Computed values

In2PAs (P3m1, No. 156), +1% biaxial strain in the (0001) plane by LDA → energy relative to the unstrained structure 2.081 meV atom⁻¹, average in-plane stress (σxx + σyy)/2 (tensile > 0) 1.260 GPa
Li2In3Sn2Pb (Pmmm, No. 47), -0.75% biaxial strain in the (001) plane by PBE (remark: doubtful) → energy relative to the unstrained structure 0.356 meV atom⁻¹
Pt10PbSnSi2 (Pmmm, No. 47), +3.6% shear strain between [100] and [010] by PET-OMAD-S (machine-learned potential) → energy relative to the unstrained structure 3.383 meV atom⁻¹, stress in shear 1.921 GPa
CdZrCSe (P3m1, No. 156), +1% uniaxial strain along [0001] by r2SCAN → energy relative to the unstrained structure 0.412 meV atom⁻¹, σ (uniaxial, tension positive) 0.561 GPa
PbSnSeTe (P4/mmm, No. 123), +2% uniaxial strain along [110] by LDA → energy relative to the unstrained structure 4.650 meV atom⁻¹, σ (uniaxial, tension positive) 2.561 GPa
Zn2TiSnO6 (R3, No. 146), +1% uniaxial strain along [0001] by PBEsol → energy relative to the unstrained structure 0.586 meV atom⁻¹, σ (uniaxial, tension positive) 1.956 GPa
CaF2 (P4_2/mnm, No. 136), +3.6% biaxial strain in the (001) plane by PW91 → energy relative to the unstrained structure 14.08 meV atom⁻¹, average in-plane stress (σxx + σyy)/2 (tensile > 0) 3.757 GPa
InAlN2 (I-42d), +2.4% biaxial strain in the (001) plane by MACE-MPA-0+D3(BJ) (machine-learned potential) → energy relative to the unstrained structure 7.155 meV atom⁻¹, average in-plane stress (σxx + σyy)/2 (tensile > 0) 3.651 GPa
In4P2AsSb (P-4m2), +0.75% biaxial strain in the (001) plane by PBEsol → energy relative to the unstrained structure 0.720 meV atom⁻¹, average in-plane stress (σxx + σyy)/2 (tensile > 0) 0.552 GPa
GeBiInTe4, sheet, +0.5% biaxial strain in its plane by PBE → energy relative to the unstrained structure 0.287 meV atom⁻¹, average in-plane stress (tensile positive) 0.478 N/m
Cu4Ag2GaSn (Amm2, No. 38), -2% biaxial strain in the (010) plane by MACE-MPA-0 (machine-learned potential) → energy relative to the unstrained structure 1.877 meV atom⁻¹, average in-plane stress (σxx + σyy)/2 (tensile > 0) -0.992 GPa
CuO (P4_2/mmc, No. 131), +1.5% uniaxial strain along [001] by PET-OMAD-S (machine-learned potential) → energy relative to the unstrained structure 1.473 meV atom⁻¹, σ (uniaxial, tension positive) 2.986 GPa